DFT results

AlB2-type niobium diboride, ε_[0001] = -0.5%, uniaxial
functional: DFT (PBEsol)
product of resistivity and electron mean free path in the ab plane: 6.189 10⁻¹⁶ Ω m²
c-axis resistivity scaling figure of merit (ρ0λ): 5.790 10⁻¹⁶ Ω m²
total energy per atom referenced to zero strain: 0.332 meV/atom
uniaxial stress (tension positive): -1.845 GPa

gamma titanium aluminide, under biaxial strain of +3% in the (001) plane, other dimensions fixed
functional: DFT (PBEsol)
product of resistivity and electron mean free path in the ab plane: 8.488 10⁻¹⁶ Ω m²
c-axis resistivity scaling figure of merit (ρ0λ): 10.66 10⁻¹⁶ Ω m²
total energy per atom referenced to zero strain: 23.01 meV/atom
average in-plane stress (tensile positive): 7.166 GPa

1T-palladium ditelluride, under 1 GPa pressure
functional: r2SCAN meta-GGA
product of resistivity and electron mean free path in the ab plane: 13.05 10⁻¹⁶ Ω m²
c-axis resistivity scaling figure of merit (ρ0λ): 15.21 10⁻¹⁶ Ω m²

intermetallic Pt₃Ir in #187, at the lattice parameters of Ru₃Ir
functional: DFT (PBEsol)
product of resistivity and electron mean free path in the ab plane: 4.489 10⁻¹⁶ Ω m²
c-axis resistivity scaling figure of merit (ρ0λ): 5.205 10⁻¹⁶ Ω m²

intermetallic WCu₂Pt in #123, at the lattice parameters of WMo₂Pt
functional: r2SCAN meta-GGA
product of resistivity and electron mean free path in the ab plane: 6.016 10⁻¹⁶ Ω m²
c-axis resistivity scaling figure of merit (ρ0λ): 13.81 10⁻¹⁶ Ω m²

delta′-NbN in P63/mmc, +2% biaxial strain in the (0001) plane, other dimensions held
functional: DFT (PBEsol)
product of resistivity and electron mean free path in the ab plane: 22.95 10⁻¹⁶ Ω m²
c-axis resistivity scaling figure of merit (ρ0λ): 15.15 10⁻¹⁶ Ω m²
total energy per atom referenced to zero strain: 20.89 meV/atom
average in-plane stress (tensile positive): 15.29 GPa

intermetallic NbCu₂Ir in #123, at the lattice parameters of NbRu₂Ir
functional: DFT (PBEsol)
product of resistivity and electron mean free path in the ab plane: 6.506 10⁻¹⁶ Ω m²
c-axis resistivity scaling figure of merit (ρ0λ): 14.49 10⁻¹⁶ Ω m²

Ca2N in R-3m, +1.5% biaxial strain in the (0001) plane
functional: revPBE
product of resistivity and electron mean free path in the ab plane: 22.63 10⁻¹⁶ Ω m²
c-axis resistivity scaling figure of merit (ρ0λ): 302.4 10⁻¹⁶ Ω m²
total energy per atom referenced to zero strain: 4.437 meV/atom
average in-plane stress (tensile positive): 1.893 GPa

alpha-titanium, -1.6% (0001) biaxial strain
functional: AM05
product of resistivity and electron mean free path in the ab plane: 13.06 10⁻¹⁶ Ω m²
c-axis resistivity scaling figure of merit (ρ0λ): 9.421 10⁻¹⁶ Ω m²
total energy per atom referenced to zero strain: 5.612 meV/atom
average in-plane stress (tensile positive): -3.345 GPa

Ta₂WCN₂ in #156
functional: DFT (PBEsol)
product of resistivity and electron mean free path in the ab plane: 52.37 10⁻¹⁶ Ω m²
c-axis resistivity scaling figure of merit (ρ0λ): 118.7 10⁻¹⁶ Ω m²
Poisson's ratio (Voigt–Reuss–Hill average): 0.219
isotropic aggregate VP: 6.825 km s⁻¹
polycrystalline transverse sound velocity: 4.093 km s⁻¹
Debye temperature ΘD from the average sound velocity: 614.7 K

B11 TiCu
functional: r2SCAN meta-GGA
product of resistivity and electron mean free path in the ab plane: 9.825 10⁻¹⁶ Ω m²
c-axis resistivity scaling figure of merit (ρ0λ): 16.26 10⁻¹⁶ Ω m²

intermetallic RhPtRuAl₃ in #99
functional: DFT (PBEsol)
product of resistivity and electron mean free path in the ab plane: 16.89 10⁻¹⁶ Ω m²
c-axis resistivity scaling figure of merit (ρ0λ): 32.01 10⁻¹⁶ Ω m²
Poisson's ratio (Voigt–Reuss–Hill average): 0.297
isotropic aggregate VP: 5.922 km s⁻¹
polycrystalline transverse sound velocity: 3.182 km s⁻¹
Debye temperature ΘD from the average sound velocity: 444.6 K

intermetallic Ag₂Au in #166
functional: DFT (PBEsol)
product of resistivity and electron mean free path in the ab plane: 8.244 10⁻¹⁶ Ω m²
c-axis resistivity scaling figure of merit (ρ0λ): 11.12 10⁻¹⁶ Ω m²

hcp yttrium in #194, under 3 GPa pressure
functional: r2SCAN meta-GGA
product of resistivity and electron mean free path in the ab plane: 15.45 10⁻¹⁶ Ω m²
c-axis resistivity scaling figure of merit (ρ0λ): 6.124 10⁻¹⁶ Ω m²

Cu in Fm-3m, -2.4% biaxial strain in the (001) plane, other dimensions held
functional: WC
product of resistivity and electron mean free path in the ab plane: 6.316 10⁻¹⁶ Ω m²
c-axis resistivity scaling figure of merit (ρ0λ): 6.243 10⁻¹⁶ Ω m²

TiNbC (titanium niobium carbide) in #156
functional: r2SCAN meta-GGA
product of resistivity and electron mean free path in the ab plane: 8.202 10⁻¹⁶ Ω m²
c-axis resistivity scaling figure of merit (ρ0λ): 8.636 10⁻¹⁶ Ω m²

rock-salt scandium monosulfide in #225, +3% (111) biaxial strain
functional: r2SCAN meta-GGA
product of resistivity and electron mean free path in the ab plane: 9.149 10⁻¹⁶ Ω m²
c-axis resistivity scaling figure of merit (ρ0λ): 9.190 10⁻¹⁶ Ω m²
total energy per atom referenced to zero strain: 15.57 meV/atom
average in-plane stress (tensile positive): 4.560 GPa

Zr2TaC2N in P-3m1
functional: r2SCAN meta-GGA
product of resistivity and electron mean free path in the ab plane: 10.39 10⁻¹⁶ Ω m²
c-axis resistivity scaling figure of merit (ρ0λ): 17.01 10⁻¹⁶ Ω m²
Poisson's ratio (Voigt–Reuss–Hill average): 0.219
isotropic aggregate VP: 7.554 km s⁻¹
polycrystalline transverse sound velocity: 4.533 km s⁻¹
Debye temperature ΘD from the average sound velocity: 651.5 K

hexagonal close-packed osmium
functional: DFT (PBEsol)
product of resistivity and electron mean free path in the ab plane: 6.373 10⁻¹⁶ Ω m²
c-axis resistivity scaling figure of merit (ρ0λ): 4.298 10⁻¹⁶ Ω m²

dibarium nitride in #166, +2.4% (0001) biaxial strain
functional: r2SCAN meta-GGA
product of resistivity and electron mean free path in the ab plane: 29.68 10⁻¹⁶ Ω m²
c-axis resistivity scaling figure of merit (ρ0λ): 686.0 10⁻¹⁶ Ω m²
total energy per atom referenced to zero strain: 7.788 meV/atom
average in-plane stress (tensile positive): 1.490 GPa

intermetallic WIr₂Cu in #123, at the lattice parameters of WIr₂Al
functional: DFT (PBEsol)
product of resistivity and electron mean free path in the ab plane: 5.492 10⁻¹⁶ Ω m²
c-axis resistivity scaling figure of merit (ρ0λ): 8.205 10⁻¹⁶ Ω m²

intermetallic NbAl in #141
functional: r2SCAN meta-GGA
product of resistivity and electron mean free path in the ab plane: 18.00 10⁻¹⁶ Ω m²
c-axis resistivity scaling figure of merit (ρ0λ): 8.315 10⁻¹⁶ Ω m²

AlB2-type tantalum diboride
functional: DFT (PBE)
product of resistivity and electron mean free path in the ab plane: 5.892 10⁻¹⁶ Ω m²
c-axis resistivity scaling figure of merit (ρ0λ): 5.630 10⁻¹⁶ Ω m²

intermetallic TiIrNiAl in #99
functional: r2SCAN meta-GGA
product of resistivity and electron mean free path in the ab plane: 9.786 10⁻¹⁶ Ω m²
c-axis resistivity scaling figure of merit (ρ0λ): 8.623 10⁻¹⁶ Ω m²